DFT results

Crystal, Symmetry, System, Theory, Remark, Result
L12 titanium trialuminide, No. 221, -, DFT (r2SCAN), -, N(E) within ~0.2 eV of E_F 0.550 states/eV per atom; mean magnitude of the group velocity on the Fermi surface 5.427 10⁵ m/s
Sc₅CuZn₄ intermetallic, No. 123, "(101)-oriented surface, 9.6 Å slab", DFT (r2SCAN), -, N(E) within ~0.2 eV of E_F 0.862 states/eV per atom
CaCuZnAl intermetallic, No. 160, -, r2SCAN+D3(BJ), -, N(E) within ~0.2 eV of E_F 0.387 states/eV per atom; mean magnitude of the group velocity on the Fermi surface 7.124 10⁵ m/s
YAu₂In intermetallic, -, "(110) film, thickness ~7 Å, Cu replacing the outermost Au atoms", DFT (PBEsol), -, N(E) within ~0.2 eV of E_F 0.575 states/eV per atom
ScAu₈Ag₂ intermetallic, No. 12, "(100)-oriented surface, 7.1 Å slab", hybrid DFT (HSE06), doubtful, N(E) within ~0.2 eV of E_F 0.295 states/eV per atom
TaNbSe8, P422, "(100) surface, 5.9 Å film", DFT (PBEsol), -, N(E) within ~0.2 eV of E_F 0.494 states/eV per atom
AgSn₂Bi intermetallic, No. 11, "(001)-oriented surface, 11.1 Å slab", hybrid DFT (HSE06), -, N(E) within ~0.2 eV of E_F 0.341 states/eV per atom
CuInSn intermetallic, No. 131, "(101)-oriented surface, 10.9 Å slab", vdW-DF-cx, -, N(E) within ~0.2 eV of E_F 0.369 states/eV per atom
Y₂Ni₂Te (yttrium nickel telluride), No. 187, "(112̄0)-oriented surface, 4.0 Å slab", HSE03, -, N(E) within ~0.2 eV of E_F 0.555 states/eV per atom
orthorhombic Ti₃Sn, -, "(010)-oriented surface, 15.6 Å slab", rev-vdW-DF2, -, N(E) within ~0.2 eV of E_F 1.223 states/eV per atom
Rh₂Pd intermetallic, No. 164, "(0001)-oriented surface, 13.2 Å slab", TASK, -, N(E) within ~0.2 eV of E_F 1.777 states/eV per atom
MnFeAl2, Fm-3m, "(110) surface, 8.2 Å film", DFT (LDA), -, N(E) within ~0.2 eV of E_F 0.768 states/eV per atom; spin polarization P close to the Fermi level -45.36 %; largest on-site spin moment 2.603 μB